Simulation summary

formula & symmetry & functional & result \\
\hline
BaSrP2O7 & Pnma & r2SCAN meta-GGA & B/G 1.99; P-wave velocity V_P 5.14 km s⁻¹; transverse acoustic velocity 2.82 km s⁻¹; average speed of sound 3.14 km s⁻¹; Debye temperature 375 K; minimum lattice contribution to the thermal conductivity 0.96 W/m-K \\
tetragonal AgAuO2 & I4122 & r2SCAN meta-GGA & interband contribution to ε_2 at 3 eV 4.2; interband contribution to ε_2 at 5 eV 4.9 \\
orthorhombic CsGaHP3O10 & Pca21 & r2SCAN meta-GGA & mean Bader atomic volume of cesium 38.4 Å3; mean Bader atomic volume of gallium 6.6 Å3; mean Bader atomic volume of hydrogen 1.2 Å3; mean Bader atomic volume of phosphorus 2.8 Å3; mean Bader atomic volume of oxygen 16.5 Å3 \\
trigonal CsAgHfCl6 & P-31c & HSE06 hybrid DFT & calculated energy gap 4.43 eV \\